Simulation summary

compound & system & method & remark & ⁶⁷Zn C_Q [MHz] \\
\hline
amorphous InGaZnO$_{4}$ & Zn atom (bonded to 4 O at 1.97 to 2.00 Å), defect-free, quenched sample 2 & r2SCAN with semicore states & such values missed their lab check; a learned potential made the glass; the sign means little, as η is near 1 & -9.8 \\